Calculated properties

We ran r2SCAN+rVV10 on the (101) facet of La4BiTe7 (No. 111) and found that its specific surface energy is 0.69 J m⁻². We ran r2SCAN+rVV10 on the (01-15) facet of Pb3CdSe4 (No. 166) and found that its specific surface energy is 0.45 J m⁻². When the (010) facet of InAlSeS2 (No. 36) is calculated with r2SCAN, the specific surface energy is 0.03 J m⁻². We ran r2SCAN on the (100) facet of Hf8Ni4N (No. 74) (nonmagnetic calculation) and found that its specific surface energy is 2.20 J m⁻². We ran r2SCAN on the (001) surface of Cs2Gd4Cu4S9 (C2/m) and found that its specific surface energy is 0.42 J m⁻². We ran r2SCAN on the (210) facet of ScNi2Ga (No. 225) (nonmagnetic calculation) and found that its specific surface energy is 1.86 J m⁻². When the (112) facet of MgGa2SnN4 (No. 121) is calculated with r2SCAN+rVV10 (remark: may be polar), the specific surface energy is 2.25 J m⁻². We ran r2SCAN on the (001) surface of Mg2Pd5Sn (Pbam) and found that its specific surface energy is 1.44 J m⁻².